Simulation summary

1. In$_2$BP$_3$ (I$\bar{4}$m2, No. 119): GGA-PBEsol lowest zone-center optical phonon frequency (negative if imaginary) 51.69 cm⁻¹